{"formula": "scheelite-type VYO4", "case": "uniaxial [001] strain of -1.5%", "measured": "unstrained VYO4 (tetragonal, I41/amd): refractive index 2.1 (single crystal, average index)", "xc": "HSE06+BSE", "binding energy of the lowest direct exciton [eV]": 1.019, "energy of the lowest bright exciton [eV]": 3.802, "refractive index at 589 nm with excitons": 2.265}
{"formula": "Pb3Sb2O8", "sg": "No. 12", "xc": "r2SCAN+rVV10", "computed smallest direct gap [eV]": 2.579}
{"formula": "ordered Zn0.25Cd0.75Te", "sg": "No. 221", "xc": "HSE06", "bulk modulus [GPa]": 54}
{"formula": "Cu2Ni7", "sg": "No. 12", "xc": "EAM (force field)", "volume [Å³ per atom]": 11.1}
{"formula": "VTi5C2", "sg": "No. 6", "xc": "PBEsol", "density [g/cm³]": 4.779, "mean distance to the nearest neighbour [Å]": 2.055, "lattice constant a [Å]": 2.989, "lattice constant b [Å]": 4.237, "lattice constant c [Å]": 8.666, "β of the conventional cell [°]": 95.77}
{"formula": "ZnGa3AsTe4", "sg": "P1", "xc": "PET-OMAD-S (machine-learned potential)", "volume [Å³ per atom]": 27.9}
{"formula": "AlAgNiTi", "sg": "No. 216", "xc": "LDA", "density of states within about 0.2 eV of the Fermi level [states/eV per atom]": 0.516, "mean Fermi velocity [10⁵ m/s]": 2.167}
{"formula": "BaSr2MgSb2O", "sg": "I4mm", "xc": "TASK", "remark": "doubtful", "hole mass (harmonic mean over directions) [m_e]": 0.530}
{"formula": "Pd3MnTi4", "sg": "No. 123", "xc": "HSE06", "density of states within about 0.2 eV of the Fermi level [states/eV per atom]": 0.775, "shear modulus (Hill average) [GPa]": 39.90, "Young's modulus (Hill average) [GPa]": 111.0, "elastic constant C11 [GPa]": 201.7, "elastic constant C12 [GPa]": 144.2, "elastic constant C13 [GPa]": 155.9}
{"formula": "Cd3BeS2Te2", "sg": "Pmm2", "xc": "r2SCAN", "electron effective mass [electron masses]": 0.15}
{"formula": "Zn2Cd2STe3", "sg": "No. 160", "xc": "r2SCAN", "hole mass (harmonic mean over directions) [m_e]": 0.229}
{"formula": "BaSrBiSbO6", "sg": "F-43m", "xc": "PBEsol", "volume [Å³ per atom]": 15.4}